First-principles data

| Crystal | System | Method | Remark | Eem for hole capture at q = -1 (vertical, if radiative) [eV] | Vertical optical ionization energy, hole to the valence band, initial charge state 0 [eV] |
|---|---|---|---|---|---|
| monoclinic HfO2 | vanadium-for-Hf substitution, N↑ − N↓ equivalent to 1 μB at q = 0 and 2 μB at q = -1 | HSE06 hybrid DFT | the host also self-traps holes; such energies were too low in their lab check | 1.41 | 3.66 |